First-principles data

Zr5Pt2In4 (Pbam), (401) face | r2SCAN | WF: 4.05 eV
La2ZnO4 (I4/mmm) | r²SCAN+rVV10 | ΔEf: -3.10 eV/atom